Hg$_{7}$Cd$_{5}$ (#12) | r2SCAN meta-GGA | elongation of the equilibrium morphology: 1.06 | flatness of the Wulff construction: 1.1 | average surface energy γ$_{avg}$ of the Wulff particle: 0.35 J/m^2 | energy of formation of a 5 nm nanocrystal: 0.082 eV per atom | Wulff crystal sphericity: 0.93
Sr2Cu2CoO2S2 (I4/mmm) | r2SCAN meta-GGA | elongation of the equilibrium morphology: 1 | flatness of the Wulff construction: 1.21 | surface area fraction of the dominant form on the equilibrium crystal shape: 36 % | average surface energy γ$_{avg}$ of the Wulff particle: 0.78 J/m^2 | energy of formation of a 5 nm nanocrystal: -1.467 eV per atom | Wulff crystal sphericity: 0.95